{"compound": "KSrCeCl6", "space_group": "No. 163", "method": "r²SCAN+U", "calculated E_g (direct) [eV]": 2.17}
{"compound": "NaIn(AsO4)F", "space_group": "C2/c", "method": "r²SCAN", "EFG V_zz (Na) [×10²¹ V/m²]": 1.68, "quadrupole asymmetry parameter for sodium": 0.34, "absolute value of eQV_zz/h at the sodium nucleus [MHz]": 4.23, "highest zero-field quadrupole resonance frequency of the Na nuclei [MHz]": 2.16, "EFG V_zz (In) [×10²¹ V/m²]": 7.93, "quadrupole asymmetry parameter for indium": 0.29}
{"compound": "RbMnTe2", "space_group": "No. 119", "method": "r²SCAN+rVV10", "DOS at E_F [per eV per atom]": 0.38}
{"compound": "L21 Rh2MnSb", "method": "r²SCAN", "Rh 4d orbital occupancy per atom": 8.5, "centroid of the occupied Rh 4d PDOS (E_F = 0) [eV]": -3.28, "Mn 3d orbital occupancy per atom": 5.5, "centroid of the occupied Mn 3d PDOS (E_F = 0) [eV]": -3.47, "Sb 5s orbital occupancy per atom": 1.5, "centroid of the occupied Sb 5s PDOS (E_F = 0) [eV]": -11.40}
{"compound": "SrGa2Br6", "space_group": "No. 146", "method": "r²SCAN+rVV10", "conduction-band effective mass parallel to the ab plane [m_e]": 0.85, "conduction-band effective mass along c [m_e]": 3.5}
{"compound": "Ca2Pd2Pt6P", "space_group": "Amm2", "method": "r²SCAN", "formation energy per atom [eV atom⁻¹]": -0.74}
{"compound": "NbFeCoZn", "space_group": "No. 216", "method": "r²SCAN", "Zn 3d orbital occupancy per atom": 9.9, "centroid of the occupied Zn 3d PDOS (E_F = 0) [eV]": -7.12}
{"compound": "In3(BF4)F2", "space_group": "No. 63", "method": "r²SCAN+rVV10", "distance between the nearest boron and fluorine atoms [Å]": 1.39, "distance between the nearest indium and fluorine atoms [Å]": 2.42}